ωB97M-V/SMD//B3LYP-D4 gives the first transition state in the aqueous cleavage of the Si-N bond of Si(NHSiH3)2F-NHSiH3 (a cluster model of silicon nitride) by HF with acetic acid (3 further explicit waters, etchant at 1 mol/L, its parts already together, associative path; at this point: Si-F forms) a Si-N Wiberg bond order (bond to the leaving group) of 0.73, an intrinsic atomic orbital charge on the central Si of 1.82 e, an intrinsic atomic orbital charge on the leaving N of -1.17 e and a Si-F Wiberg bond order (forming bond) of 0.13.
ωB97M-V/SMD//B3LYP-D4 gives the second transition structure along the aqueous pathway for H3PO4-facilitated Si–N scission by water in SiCN modeled as a Si(NH2)3-N(CH3)2 cluster (3 further explicit waters, etchant at 1 mol/L, associative path; at this point: 2 H transfers) a Si-N Wiberg bond order (bond to the leaving group) of 0.45, an intrinsic atomic orbital charge on the central Si of 1.74 e and an intrinsic atomic orbital charge on the leaving N of -0.48 e.
ωB97M-V/SMD//B3LYP-D4 predicts that the first intermediate in the aqueous cleavage of the Si-N bond of Si(NH2)2-NH in the ring Si(NH2)2NH(SiH2NH)2 (a cluster model of silicon nitride) by HF with H3O⁺ (3 further explicit waters, etchant at 1 mol/L, its parts already together, associative path; at this point: adduct) has a Si-N Wiberg bond order (bond to the leaving group) of 0.74, an intrinsic atomic orbital charge on the central Si of 1.80 e, an intrinsic atomic orbital charge on the leaving N of -1.19 e and a Si-F Wiberg bond order (new bond) of 0.60.
ωB97M-V/SMD//B3LYP-D4 predicts that the 2nd Si-N scission intermediate (Si nitride model cluster: Si(NH2)3-NHSiF3, etchant: H3PO4, solvent: water) (3 further explicit waters, etchant at 1 mol/L, associative path; at this point: adduct) has a Si-N Wiberg bond order (bond to the leaving group) of 0.70, an intrinsic atomic orbital charge on the central Si of 1.73 e, an intrinsic atomic orbital charge on the leaving N of -1.20 e and a Si-O Wiberg bond order (new bond) of 0.48.
ωB97M-V/SMD//B3LYP-D4 predicts that the third intermediate in the aqueous cleavage of the Si-N bond of Si(NHSiH3)2(OH)-NHSiH3 (a cluster model of silicon nitride) by NH2OH (by its O) (3 further explicit waters, etchant at 1 mol/L, associative path; at this point: adduct) has a Si-N Wiberg bond order (bond to the leaving group) of 0.41, an intrinsic atomic orbital charge on the central Si of 1.73 e and an intrinsic atomic orbital charge on the leaving N of -0.94 e.
ωB97M-V/SMD//B3LYP-D4 gives the first intermediate in the aqueous cleavage of the Si-N bond of SiF3-N(SiH3)2 (a cluster model of silicon nitride) by HF with HCl (3 further explicit waters, etchant at 1 mol/L, its parts already together, associative path; at this point: adduct) a Si-N Wiberg bond order (bond to the leaving group) of 0.77, an intrinsic atomic orbital charge on the central Si of 1.99 e and an intrinsic atomic orbital charge on the leaving N of -1.33 e.
ωB97M-V/SMD//B3LYP-D4 predicts that the first TS in the aqueous-phase, H3PO4-promoted hydrolysis of the Si-N bond of silicon nitride modeled as the cluster Si(NHSiH3)2(OH)-NHSiH3 (3 further explicit waters, etchant at 1 mol/L, associative path; at this point: Si-O forms) has a Si-N Wiberg bond order (bond to the leaving group) of 0.54, an intrinsic atomic orbital charge on the central Si of 1.76 e, an intrinsic atomic orbital charge on the leaving N of -0.95 e and a Si-O Wiberg bond order (forming bond) of 0.24.
ωB97M-V/SMD//B3LYP-D4 predicts that the first transition state in the aqueous cleavage of the Si-N bond of Si(NHSiH3)2F-NHSiH3 (a cluster model of silicon nitride) by NH2OH (by its O) (3 further explicit waters, etchant at 1 mol/L, associative path; at this point: Si-O forms) has a Si-N Wiberg bond order (bond to the leaving group) of 0.78, an intrinsic atomic orbital charge on the central Si of 1.81 e, an intrinsic atomic orbital charge on the leaving N of -1.18 e and a Si-O Wiberg bond order (forming bond) of 0.12.
ωB97M-V/SMD//B3LYP-D4 predicts that the first intermediate in the aqueous cleavage of the Si-N bond of Si(OSiH3)2(NH2)-NHSiH3 (a cluster model of silicon oxynitride) by acid hydrolysis with H3O⁺ (3 further explicit waters, etchant at 1 mol/L, associative path; at this point: adduct) has a Si-N Wiberg bond order (bond to the leaving group) of 0.76, an intrinsic atomic orbital charge on the central Si of 1.82 e and an intrinsic atomic orbital charge on the leaving N of -1.17 e.
ωB97M-V/SMD//B3LYP-D4 gives the first intermediate along the Si–N bond-breaking pathway for Si(NHSiH3)2F-NHSiH3 (SiN_x cluster model) + H3PO4 in water (3 further explicit waters, etchant at 1 mol/L, associative path; at this point: adduct) a Si-N Wiberg bond order (bond to the leaving group) of 0.72, an intrinsic atomic orbital charge on the central Si of 1.78 e, an intrinsic atomic orbital charge on the leaving N of -1.16 e and a Si-O Wiberg bond order (new bond) of 0.35.
ωB97M-V/SMD//B3LYP-D4 predicts that the first transition state in the aqueous cleavage of the Si-N bond of Si(NH2)2F-NHSiH3 (a cluster model of silicon nitride) by water (helped by ethylenediamine) (3 further explicit waters, etchant at 1 mol/L, associative path; at this point: Si-O forms) has a Si-N Wiberg bond order (bond to the leaving group) of 0.76, an intrinsic atomic orbital charge on the central Si of 1.84 e, an intrinsic atomic orbital charge on the leaving N of -1.20 e and a Si-O Wiberg bond order (forming bond) of 0.10.
ωB97M-V/SMD//B3LYP-D4 gives the fourth transition state in the aqueous cleavage of the Si-N bond of Si(NH2)3-N(CH3)SiH3 (a cluster model of SiCN) by HF2⁻ (3 further explicit waters, etchant at 1 mol/L, associative path; at this point: Si-N breaks) a Si-N Wiberg bond order (bond to the leaving group) of 0.18, an intrinsic atomic orbital charge on the central Si of 1.81 e and an intrinsic atomic orbital charge on the leaving N of -0.84 e.
ωB97M-V/SMD//B3LYP-D4 predicts that the second intermediate in the aqueous cleavage of the Si-N bond of Si(NHSiH3)(OSiH3)(OH)-NHSiH3 (a cluster model of silicon oxynitride) by water (3 further explicit waters, in pure water, associative path; at this point: adduct) has a Si-N Wiberg bond order (bond to the leaving group) of 0.35, an intrinsic atomic orbital charge on the central Si of 1.80 e and an intrinsic atomic orbital charge on the leaving N of -0.93 e.
ωB97M-V/SMD//B3LYP-D4 predicts that the second intermediate in the aqueous cleavage of the Si-N bond of Si(OH)3-NHSi(CH3)3 (a cluster model of SiCN) by F⁻ (3 further explicit waters, etchant at 1 mol/L, associative path; at this point: adduct) has a Si-N Wiberg bond order (bond to the leaving group) of 0.41, an intrinsic atomic orbital charge on the central Si of 1.89 e, an intrinsic atomic orbital charge on the leaving N of -0.92 e and a Si-F Wiberg bond order (new bond) of 0.50.
ωB97M-V/SMD//B3LYP-D4 gives the third intermediate in the aqueous cleavage of the Si-N bond of Si(NH2)3-NHSiH3 (a cluster model of silicon nitride) by H2SO4 (3 further explicit waters, etchant at 1 mol/L, its parts already together, associative path; at this point: adduct) a Si-N Wiberg bond order (bond to the leaving group) of 0.82, an intrinsic atomic orbital charge on the central Si of 1.76 e, an intrinsic atomic orbital charge on the leaving N of -1.18 e and a Si-O Wiberg bond order (new bond) of 0.80.
ωB97M-V/SMD//B3LYP-D4 predicts that the fourth transition state in the aqueous cleavage of the Si-N bond of Si(NH2)2F-NHSiH3 (a cluster model of silicon nitride) by H2F3⁻ (3 further explicit waters, etchant at 1 mol/L, associative path; at this point: 2 H transfers) has a Si-N Wiberg bond order (bond to the leaving group) of 0.65, an intrinsic atomic orbital charge on the central Si of 1.84 e and an intrinsic atomic orbital charge on the leaving N of -1.20 e.
ωB97M-V/SMD//B3LYP-D4 predicts that the second transition state in the aqueous cleavage of the Si-N bond of Si(OSiH3)2(NH2)-NHSiH3 (a cluster model of silicon oxynitride) by HF with H3O⁺ (3 further explicit waters, etchant at 1 mol/L, its parts already together, associative path; at this point: H transfer) has a Si-N Wiberg bond order (bond to the leaving group) of 0.63, an intrinsic atomic orbital charge on the central Si of 1.86 e and an intrinsic atomic orbital charge on the leaving N of -1.06 e.
ωB97M-V/SMD//B3LYP-D4 predicts that the first transition state in the aqueous cleavage of the Si-N bond of Si(NH2)F2-NHSiH3 (a cluster model of silicon nitride) by acid hydrolysis with H3O⁺ (3 further explicit waters, etchant at 1 mol/L, associative path; at this point: Si-O forms) has a Si-N Wiberg bond order (bond to the leaving group) of 0.90, an intrinsic atomic orbital charge on the central Si of 2.02 e and an intrinsic atomic orbital charge on the leaving N of -1.20 e.
ωB97M-V/SMD//B3LYP-D4 gives the second transition state in the aqueous cleavage of the Si-N bond of Si(NH2)(OH)2-N(SiH3)2 (a cluster model of silicon nitride) by F⁻ (3 further explicit waters, etchant at 1 mol/L, associative path; at this point: Si-N breaks) a Si-N Wiberg bond order (bond to the leaving group) of 0.21, an intrinsic atomic orbital charge on the central Si of 1.88 e and an intrinsic atomic orbital charge on the leaving N of -1.36 e.
ωB97M-V/SMD//B3LYP-D4 gives the first TS in the aqueous-phase, H3PO4-promoted hydrolysis of the Si-N bond of silicon nitride modeled as the cluster Si(NHSiH3)(OH)2-NHSiH3 (3 further explicit waters, etchant at 1 mol/L, associative path; at this point: Si-O forms) a Si-N Wiberg bond order (bond to the leaving group) of 0.51, an intrinsic atomic orbital charge on the central Si of 1.81 e, an intrinsic atomic orbital charge on the leaving N of -0.95 e and a Si-O Wiberg bond order (forming bond) of 0.21.
ωB97M-V/SMD//B3LYP-D4 predicts that the first intermediate along the reaction coordinate for breaking the Si-N bond of Si(OH)3-NH2 (a cluster representing silicon nitride) with OH⁻ in aqueous medium (4 further explicit waters, etchant at 1 mol/L, associative path; at this point: adduct) has a Si-N Wiberg bond order (bond to the leaving group) of 0.72, an intrinsic atomic orbital charge on the central Si of 1.82 e and an intrinsic atomic orbital charge on the leaving N of -1.01 e.
ωB97M-V/SMD//B3LYP-D4 gives the third intermediate in the aqueous cleavage of the Si-N bond of Si(OH)2-NH in the ring Si(OH)2NH(SiH2NH)2 (a cluster model of silicon nitride) by water (helped by H3PO4) (3 further explicit waters, etchant at 1 mol/L, associative path; at this point: adduct) a Si-N Wiberg bond order (bond to the leaving group) of 0.53, an intrinsic atomic orbital charge on the central Si of 1.83 e and an intrinsic atomic orbital charge on the leaving N of -0.97 e.
ωB97M-V/SMD//B3LYP-D4 gives the sixth transition state in the aqueous cleavage of the Si-N bond of Si(NH2)3-N(CH3)2 (a cluster model of SiCN) by water (helped by H3PO4) (3 further explicit waters, etchant at 1 mol/L, associative path; at this point: Si-N breaks) a Si-N Wiberg bond order (bond to the leaving group) of 0.05, an intrinsic atomic orbital charge on the central Si of 1.83 e and an intrinsic atomic orbital charge on the leaving N of -0.52 e.
ωB97M-V/SMD//B3LYP-D4 gives the fourth intermediate in the aqueous cleavage of the Si-N bond of SiF3-NHSiH3 (a cluster model of silicon nitride) by water (helped by H3PO4) (3 further explicit waters, etchant at 1 mol/L, associative path; at this point: adduct) a Si-N Wiberg bond order (bond to the leaving group) of 0.45, an intrinsic atomic orbital charge on the central Si of 1.92 e and an intrinsic atomic orbital charge on the leaving N of -0.93 e.